r2SCAN predicts that H interstitial near the amorphous ZrO<sub>2</sub>/amorphous Al<sub>2</sub>O<sub>3</sub> interface (distance to interface 2 = 4.2 Å, in a-ZrO<sub>2</sub>, CN(O) = 1 at q = +1, CN(Zr) = 2 at q = -2) (remark: one site in one model; shallow levels aren't counted) has an equilibrium trap charge state with E<sub>F</sub> at E<sub>v</sub> of a-ZrO<sub>2</sub> of 1 e and an equilibrium charge state at E<sub>F</sub> = E<sub>C</sub> in a-ZrO<sub>2</sub> of -1 e.